Q: What does r²SCAN give for MgTa2O6 (space group Imm2)?
A: The electron effective mass m* is 0.77 m₀.

Task: estimate the OFR2 result for Mg$_4$TeS$_2$Se (space group #25).
Answer: electron effective mass m* 0.28 m₀

Task: estimate the DFT-LDA result for BaSrTiSe4 (space group P21/m).
Answer: electron effective mass m* 1.70 m₀

Q: What does TASK give for half-Heusler ZrRuTe?
A: The electron effective mass m* is 0.41 m₀.

Q: What does r²SCAN give for LiCa$_2$SbO (space group #123)?
A: The electron effective mass m* is 0.16 m₀.

Task: estimate the PBEsol+D3(BJ)-ATM result for Mg$_2$Sc$_2$N$_2$SO (space group #139).
Answer: electron effective mass m* 0.24 m₀

Q: What does AM05 give for CsPbSb (space group #186)?
A: The electron effective mass m* is 0.32 m₀.

Task: estimate the MS-PBEl result for Be2Cd2STe3 (space group Pmm2).
Answer: electron effective mass m* 0.18 m₀